Task: estimate the PBEsol result for layered hexagonal (held flat) Al0.67Sc0.33N with B on 8.33% of the cation sites (stress-free, one quasi-random Al28Sc16B4N48 cell) (remark: not checked against measurements).
Answer: energy relative to the wurtzite phase 107.2 meV per formula unit

Q: What does HSE06 on r2SCAN+rVV10 geometries give for ZB AlN containing 8.33% magnesium and 8.33% zirconium (cation basis) (0 GPa, Al40Mg4Zr4N48 quasirandom supercell, single configuration) (remark: not checked against measurements)?
A: The energy relative to the wurtzite phase is 60.2 meV per formula unit.

Q: What does r2SCAN+rVV10 give for cubic NaCl-structured Al0.75Sc0.25N with anion-site O (12.5% of anion sites) compensated by cation-site vacancies (4.17% of cation sites) (0 GPa, Al34Sc12N42O6 quasirandom supercell, single configuration) (remark: this method missed its lab check)?
A: The energy relative to the wurtzite phase is 132.8 meV per formula unit.

Q: What does LDA give for Sc-doped zinc-blende AlN (33.3% of cations replaced) (0 GPa, Al32Sc16N48 quasirandom supercell, single configuration) (remark: not checked against measurements)?
A: The energy relative to the wurtzite phase is 55.1 meV per formula unit.

Q: What does r²SCAN give for NaCl-type Ga0.75Sc0.25N with Al substituting 33.3% of the cations (0 GPa, Ga20Al16Sc12N48 quasirandom supercell, single configuration) (remark: the same calculation in r2SCAN+rVV10 missed its lab check)?
A: The energy relative to the wurtzite phase is 402.0 meV per formula unit.

Q: What does LDA give for layered hexagonal (held flat) AlN with Er on 4.17% of the cation sites (stress-free, one quasi-random Al46Er2N48 cell) (remark: not checked against measurements)?
A: The energy relative to the wurtzite phase is 180.1 meV per formula unit.

Q: What does r²SCAN give for (Zn, Zr) co-doped layered hexagonal GaN with 16.7% Zn and 16.7% Zr on the cation sites, layers held flat (0 GPa, Ga32Zn8Zr8N48 quasirandom supercell, single configuration) (remark: not checked against measurements)?
A: The energy relative to the wurtzite phase is 286.1 meV per formula unit.

Q: What does LDA give for Mg-doped zinc-blende ZnO (8.33% of cations replaced) (0 GPa, Zn44Mg4O48 quasirandom supercell, single configuration) (remark: not checked against measurements)?
A: The energy relative to the wurtzite phase is 15.4 meV per formula unit.

Q: What does LDA give for AlN in the flat-layer P6_3/mmc-type hexagonal structure (planarity imposed), 41.7% of cation sites occupied by Gd (0 GPa, Al28Gd20N48 quasirandom supercell, single configuration) (remark: not checked against measurements)?
A: The energy relative to the wurtzite phase is 169.9 meV per formula unit.

Q: What does r²SCAN give for Al0.67Sc0.33N in the flat-layer P6_3/mmc-type hexagonal structure (planarity imposed), 4.17% of cation sites occupied by Lu (0 GPa, Al30Sc16Lu2N48 quasirandom supercell, single configuration) (remark: not checked against measurements)?
A: The energy relative to the wurtzite phase is 87.1 meV per formula unit.

Q: What does PBEsol give for rock salt-type AlN:Ca,Ta (16.7% Ca, 8.33% Ta, relative to all cations) (0 GPa, Al36Ca8Ta4N48 quasirandom supercell, single configuration) (remark: the same calculation in r2SCAN+rVV10 missed its lab check)?
A: The energy relative to the wurtzite phase is 175.4 meV per formula unit.

Q: What does HSE06 on r2SCAN+rVV10 geometries give for B-doped zinc-blende Al0.67Sc0.33N (2.08% of cations replaced) (0 GPa, Al31Sc16BN48 quasirandom supercell, single configuration) (remark: not checked against measurements)?
A: The energy relative to the wurtzite phase is 113.9 meV per formula unit.

Task: estimate the r2SCAN+rVV10 result for ZB AlN containing 12.5% beryllium and 12.5% silicon (cation basis) (0 GPa, Al36Be6Si6N48 quasirandom supercell, single configuration) (remark: not checked against measurements).
Answer: energy relative to the wurtzite phase 5.0 meV per formula unit

Task: estimate the PBEsol result for NaCl-type Ga0.75Sc0.25N with Y substituting 16.7% of the cations (0 GPa, Ga28Sc12Y8N48 quasirandom supercell, single configuration) (remark: the same calculation in r2SCAN+rVV10 missed its lab check).
Answer: energy relative to the wurtzite phase 255.6 meV per formula unit

Task: estimate the LDA result for rock salt ZnO with Ca on 8.33% of the cation sites (stress-free, one quasi-random Zn44Ca4O48 cell) (remark: the same calculation in r2SCAN+rVV10 missed its lab check).
Answer: energy relative to the wurtzite phase 164.5 meV per formula unit

Q: What does r²SCAN give for layered hexagonal AlN constrained to remain unbuckled with La/(total cations) = 8.33% and the dopants filling entire cation rows along the c direction (Al44La4N48 supercell, zero stress) (remark: not checked against measurements)?
A: The energy relative to the wurtzite phase is 306.8 meV per formula unit.

Q: What does HSE06 on r2SCAN+rVV10 geometries give for GaN in the flat-layer P6_3/mmc-type hexagonal structure (planarity imposed), 25% of cation sites occupied by Gd (0 GPa, Ga36Gd12N48 quasirandom supercell, single configuration) (remark: not checked against measurements)?
A: The energy relative to the wurtzite phase is 338.2 meV per formula unit.

Task: estimate the r2SCAN+rVV10 result for NaCl-type AlN with Gd substituting 25% of the cations (0 GPa, Al36Gd12N48 quasirandom supercell, single configuration) (remark: this method missed its lab check).
Answer: energy relative to the wurtzite phase 399.8 meV per formula unit

Task: estimate the PBEsol result for AlN in the flat-layer P6_3/mmc-type hexagonal structure (planarity imposed), 25% of cation sites occupied by Er (0 GPa, Al36Er12N48 quasirandom supercell, single configuration) (remark: not checked against measurements).
Answer: energy relative to the wurtzite phase 182.8 meV per formula unit

Task: estimate the HSE06 on r2SCAN+rVV10 geometries result for ZB GaN containing 25% strontium and 25% tin (cation basis) (0 GPa, Ga24Sr12Sn12N48 quasirandom supercell, single configuration) (remark: not checked against measurements; a structure has almost no gap, so the k-mesh may be too coarse).
Answer: energy relative to the wurtzite phase 71.6 meV per formula unit

Q: What does r2SCAN+rVV10 give for rock salt AlN with B on 8.33% of the cation sites (stress-free, one quasi-random Al44B4N48 cell) (remark: this method missed its lab check)?
A: The energy relative to the wurtzite phase is 373.1 meV per formula unit.

Q: What does r²SCAN give for zinc blende ZnO with Be on 41.7% of the cation sites (stress-free, one quasi-random Zn28Be20O48 cell) (remark: not checked against measurements)?
A: The energy relative to the wurtzite phase is -8.3 meV per formula unit.

Q: What does PBEsol give for Yb-doped zinc-blende GaN (16.7% of cations replaced) (0 GPa, Ga40Yb8N48 quasirandom supercell, single configuration) (remark: not checked against measurements)?
A: The energy relative to the wurtzite phase is 38.2 meV per formula unit.

Task: estimate the r2SCAN+rVV10 result for zinc blende GaN with Mg on 8.33% of the cation sites and Zr on 8.33% of the cation sites (stress-free, one quasi-random Ga40Mg4Zr4N48 cell) (remark: not checked against measurements).
Answer: energy relative to the wurtzite phase 20.0 meV per formula unit